DFT results

Si3GeN4SeO (space group P1) (P1 order with 38% unlike pairs) was studied in MACE-MPA-0 (machine-learned potential), where its energy relative to the P1 order with 46% unlike pairs equals 6.060 meV/atom.